Calculated properties

| Compound | Symmetry | Case | Functional | Remark | Net moment [μB per atom] |
|---|---|---|---|---|---|
| CdNiO₂ | Pmmm, orthorhombic | - | TASK | - | 0.0 |
| Mn₂Co₃Ga | Cmmm, orthorhombic | - | optPBE-vdW | - | 1.3 |
| Co₃Pd₄Ni | Pmm2, orthorhombic | uniaxial [010] strain of -1% | PBEsol | - | 1.0 |
| MnPt₂Co₃ | C2/m, monoclinic | - | PBEsol | - | 1.4 |
| MnAuSe4 | P2/m | spins parallel | HSE06 | - | 0.6 |
| MnAl2Ga | P63/mmc | spins up-up-down-down | WC | - | 0.0 |
| TiV₃Te₈ | R3̄m, rhombohedral | parallel spin alignment | rVV10+SOC | - | 0.3 |
| Pb₄MnSe₂Te₃ | I4mm, tetragonal | +2.4% biaxial strain parallel to (001) | r²SCAN+rVV10 | not the ground state | 0.5 |
| SeO₄ | C2/c, monoclinic | - | B3LYP | not the ground state | 0.4 |
| Fe₅Ga | P4/mmm, tetragonal | - | optPBE-vdW | - | 1.9 |
| MnH₂ | I4/mmm, tetragonal | - | PBEsol+SOC | not the ground state | 0.0 |
| L12 Fe3Ga | Pm-3m | +0.75% uniaxial strain along [111] | optPBE-vdW | - | 1.7 |